Simulation summary

Within r2SCAN, Os2NdB2 (Fddd) is found to have an avg. Im ε_inter for λ from 800 to 2500 nm of 22.

Within r2SCAN, η-Fe2C is found to have an avg. Im ε_inter for λ from 800 to 2500 nm of 35.

SnAl5Sr5 (P-6m2) was studied in r2SCAN, where its avg. Im ε_inter for λ from 800 to 2500 nm equals 24.

AlY4Si4 (C2/m) was studied in r2SCAN, where its avg. Im ε_inter for λ from 800 to 2500 nm equals 22.

Within r²SCAN+rVV10, BiLa3S2 (P-3m1) is found to have an avg. Im ε_inter for λ from 800 to 2500 nm of 17.

Ag4CuPd5 (P4/mmm) was studied in r2SCAN, where its avg. Im ε_inter for λ from 800 to 2500 nm equals 16.

Within r2SCAN, Ru2TiAl (P4/mmm) is found to have an avg. Im ε_inter for λ from 800 to 2500 nm of 12.

Within r2SCAN, Nb5Si3 (I4/mcm) is found to have an avg. Im ε_inter for λ from 800 to 2500 nm of 40.

Within r2SCAN, ordered RhGe0.5Si0.5 (Pmn2_1) is found to have an avg. Im ε_inter for λ from 800 to 2500 nm of 9.8.

Within r2SCAN, ordered W0.25Mo0.75 (P4/mmm) is found to have an avg. Im ε_inter for λ from 800 to 2500 nm of 24.

Within r2SCAN, V2NbB6 (P6/mmm) is found to have an avg. Im ε_inter for λ from 800 to 2500 nm of 41.

AlTaMn2 (P4/mmm) was studied in r2SCAN, where its avg. Im ε_inter for λ from 800 to 2500 nm equals 31.

Within r2SCAN, AgNiBa2N (P4/mmm) is found to have an avg. Im ε_inter for λ from 800 to 2500 nm of 16.

Within r2SCAN, ordered Zr0.25Ti0.75As0.5P0.5 (P3m1) is found to have an avg. Im ε_inter for λ from 800 to 2500 nm of 34.

Within r2SCAN, LaHf2CuP4 (Cmcm) is found to have an avg. Im ε_inter for λ from 800 to 2500 nm of 12.

Within r2SCAN, Ba4Pt3Ge (Pmm2) is found to have an avg. Im ε_inter for λ from 800 to 2500 nm of 15.

Ga2Sc6CN (Fm-3m) was studied in r2SCAN, where its avg. Im ε_inter for λ from 800 to 2500 nm equals 7.9.

Co2LaSiP (I4mm) was studied in r2SCAN, where its avg. Im ε_inter for λ from 800 to 2500 nm equals 21.

Al5Fe2Ti (I4/mmm) was studied in r2SCAN, where its avg. Im ε_inter for λ from 800 to 2500 nm equals 35.

Within r2SCAN, Pd3Ti (P6_3/mmc) is found to have an avg. Im ε_inter for λ from 800 to 2500 nm of 31.

Within r2SCAN, GaCo4Sr2Si3 (P4mm) is found to have an avg. Im ε_inter for λ from 800 to 2500 nm of 23.

In2PdIr (P4/mmm) was studied in r2SCAN, where its avg. Im ε_inter for λ from 800 to 2500 nm equals 13.

Co4YGe6 (I-42m) was studied in r2SCAN, where its avg. Im ε_inter for λ from 800 to 2500 nm equals 14.

SrAu10In (Pmmm) was studied in r2SCAN, where its avg. Im ε_inter for λ from 800 to 2500 nm equals 43.